crystal, symmetry, system, method, remark, ΔE_sub [eV]
Mn5Si3-type Zr5Si3, -, "In-on-Si substitution (In(Si)), 1 in 12", PET-OMat-S (machine-learned potential), -, 1.9
Sr2AuZn4Sn3, "C222, no. 21", "Ag-on-Zn substitution (Ag(Zn)) (site 2 of 3), 1 in 12", r²SCAN, -, 0.0
Ag4TeO4S, P213, "As substituting for O (site 2 of 2), 1 in 16", r²SCAN+D3(BJ)-ATM, -, 3.7
Hf3Te2, I4/mmm, "Au substituting for Hf (13-fold site), 1 in 15", mBEEF, doubtful: it includes the strain energy of another functional's geometry, 0.4
GeSb4S7, "P21/m, no. 11", "Cl-on-S substitution (Cl(S)) (site 6 of 7), 1 in 28", DFT-LDA, doubtful: it includes the strain energy of another functional's geometry, -0.2
L12 FePd3, Pm-3m, "Ir substituting for Fe, 1 in 8", BEEF-vdW, -, 1.1
AgIn3P2Te2, "P-4m2, no. 115", "Si-on-P substitution (Si(P)), 1 in 8", r²SCAN, -, 1.3
V2O5, "P-1, no. 2", "Lu-on-vanadium substitution (Lu(V)) (5-fold site), 1 in 8", r²SCAN+rVV10, doubtful: it includes the strain energy of another functional's geometry, 1.1
stannite Cu2ZnGeSe4, I-42m, "Ga substituting for Ge, 1 in 4", DFT-LDA, doubtful: it includes the strain energy of another functional's geometry, -0.9
BaSrMnO4, "I4mm, no. 107", "Y-on-Sr substitution (Y(Sr)), 1 in 4", HSE, doubtful: it includes the strain energy of another functional's geometry, -2.3
In3N2P, P1, "O substituting for N (site 3 of 4), 1 in 8", r²SCAN, -, -2.4
HMnCl3, -, "In substituting for Mn in a sheet, 1 in 6", MACE-MPA-0 (machine-learned potential), not the ground state, 0.7